DFT results

compound  space group  method  result
Au₂Rb₆H₃Br  C2/m  r²SCAN+rVV10  occupation n_4p per Br atom 5.8; bromine 4p band centre (filled states only, valence band top at zero) -3.37 eV
silver nickel fluoride (Ag₂Ni₃F₈)  C2/m  r²SCAN+U  occupation n_4d per Ag atom 10; silver 4d band centre (filled states only, valence band top at zero) -0.57 eV; occupation n_3d per Ni atom 8.2; nickel 3d band centre (filled states only, valence band top at zero) -2.78 eV; occupation n_2p per F atom 5.7; fluorine 2p band centre (filled states only, valence band top at zero) -4.22 eV
PaRbOS₂  P2₁/m  r²SCAN+rVV10  occupation n_4p per Rb atom 6.0; rubidium 4p band centre (filled states only, valence band top at zero) -9.20 eV; occupation n_6d per Pa atom 2.3; protactinium 6d band centre (filled states only, valence band top at zero) -3.16 eV; occupation n_5f per Pa atom 1.6; protactinium 5f band centre (filled states only, valence band top at zero) -1.39 eV
intermetallic AcPtSn₂  Cmcm  DFT-r2SCAN  occupation n_6d per Ac atom 2.2; centre of gravity of the occupied Ac 6d states with respect to the Fermi energy -2.77 eV; occupation n_5f per Ac atom 0.4; centre of gravity of the occupied Ac 5f states with respect to the Fermi energy -3.28 eV; occupation n_5d per Pt atom 9.0; centre of gravity of the occupied Pt 5d states with respect to the Fermi energy -3.73 eV
Eu₂SrSbI₃  P4/mmm  r²SCAN+rVV10  occupation n_5d per Eu atom 1.4; occupation n_4f per Eu atom 7.0; centre of gravity of the occupied Eu 4f states with respect to the Fermi energy -0.36 eV; occupation n_5s per Sb atom 1.6; centre of gravity of the occupied Sb 5s states with respect to the Fermi energy -8.85 eV; occupation n_5p per Sb atom 4.3
Ti3V2As3  P63/mcm  DFT-r2SCAN  occupation n_3d per Ti atom 3.1; centre of gravity of the occupied Ti 3d states with respect to the Fermi energy -2.12 eV; occupation n_3d per V atom 4.1; centre of gravity of the occupied V 3d states with respect to the Fermi energy -2.16 eV; occupation n_4s per As atom 1.5; centre of gravity of the occupied As 4s states with respect to the Fermi energy -12.62 eV
lanthanum yttrium nitride (La₃YN₄)  P2/c  DFT-r2SCAN  occupation n_2p per N atom 4.0; nitrogen 2p band centre (filled states only, valence band top at zero) -1.38 eV
Ce2UTaN6  P21/c  DFT-r2SCAN  occupation n_5f per U atom 2.6; centre of gravity of the occupied U 5f states with respect to the Fermi energy -2.53 eV; occupation n_5d per Ta atom 2.5; centre of gravity of the occupied Ta 5d states with respect to the Fermi energy -4.28 eV; occupation n_2p per N atom 3.8; centre of gravity of the occupied N 2p states with respect to the Fermi energy -3.19 eV
MgRb₂P₂Se₆  P2₁/c  r²SCAN+rVV10  occupation n_4p per Rb atom 6.0; rubidium 4p band centre (filled states only, valence band top at zero) -10.58 eV; occupation n_3p per P atom 3.0; occupation n_4p per Se atom 4.7; selenium 4p band centre (filled states only, valence band top at zero) -2.06 eV
intermetallic La₄Ni₂Ag₃  P2/m  DFT-r2SCAN  occupation n_4d per Ag atom 9.7; centre of gravity of the occupied Ag 4d states with respect to the Fermi energy -5.00 eV
dysprosium osmium silicide (DyOs₂Si₂)  I4/mmm  DFT-r2SCAN  occupation n_5d per Dy atom 2.1; centre of gravity of the occupied Dy 5d states with respect to the Fermi energy -2.93 eV; occupation n_5d per Os atom 7.3; centre of gravity of the occupied Os 5d states with respect to the Fermi energy -2.70 eV; occupation n_3p per Si atom 2.8; centre of gravity of the occupied Si 3p states with respect to the Fermi energy -4.02 eV
intermetallic SrAcPt₂  Amm2  DFT-r2SCAN  occupation n_6d per Ac atom 2.2; centre of gravity of the occupied Ac 6d states with respect to the Fermi energy -2.93 eV; occupation n_5f per Ac atom 0.4; centre of gravity of the occupied Ac 5f states with respect to the Fermi energy -2.65 eV; occupation n_5d per Pt atom 9.2; centre of gravity of the occupied Pt 5d states with respect to the Fermi energy -3.00 eV
SrGeO₄H₂  I-42d  DFT-r2SCAN  occupation n_1s per H atom 0.4; hydrogen 1s band centre (filled states only, valence band top at zero) -5.41 eV
CdGa2Cl4  Pbam  r²SCAN+rVV10  occupation n_4d per Cd atom 10; cadmium 4d band centre (filled states only, valence band top at zero) -7.81 eV; occupation n_4s per Ga atom 1.9; gallium 4s band centre (filled states only, valence band top at zero) -2.81 eV; occupation n_4p per Ga atom 0.9; occupation n_3p per Cl atom 5.5
C3H5N5O  P21/c  r²SCAN+rVV10  occupation n_2p per C atom 1.8; carbon 2p band centre (filled states only, valence band top at zero) -5.64 eV; occupation n_1s per H atom 0.5; hydrogen 1s band centre (filled states only, valence band top at zero) -7.88 eV; occupation n_2p per O atom 4.7; oxygen 2p band centre (filled states only, valence band top at zero) -3.12 eV
intermetallic CsK₃Zn₂Sn₂  Pm  DFT-r2SCAN  occupation n_5s per Sn atom 1.7; tin 5s band centre (filled states only, valence band top at zero) -6.46 eV; occupation n_5p per Sn atom 4.0; tin 5p band centre (filled states only, valence band top at zero) -1.10 eV
Rb2LiVBr6  C2/m  r²SCAN+U+rVV10  occupation n_4p per Rb atom 6.0; rubidium 4p band centre (filled states only, valence band top at zero) -9.59 eV; occupation n_3d per V atom 3.5; vanadium 3d band centre (filled states only, valence band top at zero) -1.58 eV; occupation n_4p per Br atom 5.6; bromine 4p band centre (filled states only, valence band top at zero) -1.71 eV
rubidium cerium promethium sulfide (Rb₄CePm₃S₈)  R-3m  r²SCAN+rVV10  occupation n_3p per S atom 4.9; sulfur 3p band centre (filled states only, valence band top at zero) -3.11 eV
intermetallic Ta₄Ru₅In  P4/mmm  DFT-r2SCAN  occupation n_5d per Ta atom 3.7; centre of gravity of the occupied Ta 5d states with respect to the Fermi energy -3.78 eV; occupation n_4d per Ru atom 7.3; centre of gravity of the occupied Ru 4d states with respect to the Fermi energy -3.51 eV; occupation n_5s per In atom 1.0; centre of gravity of the occupied In 5s states with respect to the Fermi energy -7.34 eV
sodium plutonium molybdenum oxide (Na₄PuMo₄O₁₆)  I4₁/a  r²SCAN+U  occupation n_6d per Pu atom 1.3; plutonium 6d band centre (filled states only, valence band top at zero) -3.40 eV; occupation n_5f per Pu atom 4.6; plutonium 5f band centre (filled states only, valence band top at zero) -1.26 eV; occupation n_4d per Mo atom 3.4; molybdenum 4d band centre (filled states only, valence band top at zero) -3.64 eV
intermetallic Fe₃Rh₄Zn  R-3m  DFT-r2SCAN  occupation n_3d per Fe atom 6.4; centre of gravity of the occupied Fe 3d states with respect to the Fermi energy -4.15 eV; occupation n_4d per Rh atom 8.5; centre of gravity of the occupied Rh 4d states with respect to the Fermi energy -3.12 eV; occupation n_3d per Zn atom 10; centre of gravity of the occupied Zn 3d states with respect to the Fermi energy -7.34 eV
intermetallic BaInSn₆  Amm2  DFT-r2SCAN  occupation n_5s per Sn atom 1.6; centre of gravity of the occupied Sn 5s states with respect to the Fermi energy -6.80 eV; occupation n_5p per Sn atom 2.5; centre of gravity of the occupied Sn 5p states with respect to the Fermi energy -2.89 eV
cesium copper manganese selenide (CsCuMnSe₃)  P2₁/m  r²SCAN+rVV10  occupation n_5p per Cs atom 6.0; centre of gravity of the occupied Cs 5p states with respect to the Fermi energy -9.13 eV; occupation n_3d per Cu atom 9.7; centre of gravity of the occupied Cu 3d states with respect to the Fermi energy -2.48 eV; occupation n_3d per Mn atom 5.3; centre of gravity of the occupied Mn 3d states with respect to the Fermi energy -3.69 eV
ytterbium tantalum fluoride (YbTaF₇)  P2₁/m  DFT-r2SCAN  occupation n_2p per F atom 5.5; fluorine 2p band centre (filled states only, valence band top at zero) -7.92 eV
intermetallic U₂Os₂Zn  Immm  DFT-r2SCAN  occupation n_3d per Zn atom 9.9; centre of gravity of the occupied Zn 3d states with respect to the Fermi energy -7.42 eV
intermetallic La₆Ga₂Al  Immm  DFT-r2SCAN  occupation n_4p per Ga atom 2.1; centre of gravity of the occupied Ga 4p states with respect to the Fermi energy -1.22 eV; occupation n_3p per Al atom 2.2; centre of gravity of the occupied Al 3p states with respect to the Fermi energy -1.22 eV
intermetallic Sr₃Ni₄Zn₄  I-43m  DFT-r2SCAN  occupation n_3d per Ni atom 9.1; centre of gravity of the occupied Ni 3d states with respect to the Fermi energy -1.64 eV; occupation n_3d per Zn atom 10; centre of gravity of the occupied Zn 3d states with respect to the Fermi energy -7.21 eV
zirconium lead oxide (Zr₅Pb₃O)  P6₃/mcm  DFT-r2SCAN  occupation n_2p per O atom 4.9; centre of gravity of the occupied O 2p states with respect to the Fermi energy -6.41 eV
intermetallic CaLa₃Rh₈  R3m  DFT-r2SCAN  occupation n_5d per La atom 2.2; centre of gravity of the occupied La 5d states with respect to the Fermi energy -2.50 eV; occupation n_4f per La atom 0.2; centre of gravity of the occupied La 4f states with respect to the Fermi energy -1.70 eV; occupation n_4d per Rh atom 8.3; centre of gravity of the occupied Rh 4d states with respect to the Fermi energy -2.23 eV
yttrium indium germanide (Y₅In₂Ge₂)  Cmce  DFT-r2SCAN  occupation n_4d per Y atom 2.0; centre of gravity of the occupied Y 4d states with respect to the Fermi energy -1.79 eV; occupation n_5s per In atom 1.3; centre of gravity of the occupied In 5s states with respect to the Fermi energy -5.49 eV; occupation n_5p per In atom 2.4; centre of gravity of the occupied In 5p states with respect to the Fermi energy -1.40 eV
WCrRuPt  Pmmm  DFT-r2SCAN  occupation n_5d per Pt atom 8.8; centre of gravity of the occupied Pt 5d states with respect to the Fermi energy -4.58 eV
lanthanum nickel carbide (LaNiC)  P-1  DFT-r2SCAN  occupation n_2p per C atom 3.1; centre of gravity of the occupied C 2p states with respect to the Fermi energy -5.22 eV